First-principles data

Within r2SCAN ΔSCF on HSE06 geometries, an N atom (bonded to 2 Si at 1.72 to 1.77 Å and 1 Sb at 2.18 Å; bonded to the added Sb; 5.1 Å into the amorphous Si3N4 from the other interface) at a Si dangling bond (backed by three N) with Sb in place of the Si (charge 0; 6.6 Å into the amorphous Si3N4 from the interface) in a stack of SiO₂/Si₃N₄ (remark: atoms' shifts narrowly missed their lab check; one small model of the interface) is found to have a core-level N 1s binding-energy shift (relative to the same atom without the defect) of -0.57 eV.
Within RPBE, interstitial C at the coincidence interface of Si-terminated CoSi2(111) with Ru(0001) (one solute atom per 0.86 nm², matched at 7:13 surface cells, rotated by 5.2°, Ru strained by 2% and 2%) (remark: not checked against measurements; an idealized interface, with no sites tried inside the Ru; it's nearly two separate defects in one place; it has slipped into the other material's first layer) is found to have a segregation energy from its most stable form, which pushes one Co off its site into an interstice, in bulk CoSi2 (negative if bound) (most stable site) of -2.04 eV.